Computed values

| compound | system | functional | remark | l = 0 component of the spin population in the atom's PAW augmentation sphere [electrons] | p-electron spin moment of the atom within its PAW sphere [electrons] |
|---|---|---|---|---|---|
| amorphous InGaZnO4 of low density (4.75 g/cm³) | O atom (neighbours Zn at 2.02 Å (which has 3 O), Zn at 2.08 Å (3 O), In at 2.16 Å (5 O), In at 2.16 Å (5 O); 2.65 Å from the defect) at an O vacancy holding two H (charge +1; as two H on metals; the missing O was bonded to 1 In and 3 Zn; nearest metals Zn at 1.8 Å, In at 2.0 Å, Zn at 2.1 Å, Zn at 3.0 Å and Zn at 3.1 Å) | HSE06 on r²SCAN geometries | a learned potential made the glass; the structure isn't a minimum in HSE06; this form is never the stable one in HSE06 | 0.001 | 0.028 |